Simulation summary

compound	space group	functional	result
NiPdO$_{2}$	I4$_{1}$22	r2SCAN+U	ΔE$_{f}$ -0.85 eV per atom
RuRh$_{3}$	R$\bar{3}$m	DFT-PBEsol	bulk modulus B$_{0}$ 309 GPa